formula & space group & theory & shear modulus (Hill average) [GPa] & Young's modulus (Hill average) [GPa] & elastic constant C11 [GPa] & elastic constant C12 [GPa] & elastic constant C13 [GPa] & elastic constant C33 [GPa] \\
\hline
SrCaHf2O6 & P4/mmm & SevenNet-0 (machine-learned potential) & 90.15 & 229.2 & 341.8 & 82.05 & 79.78 & 338.4 \\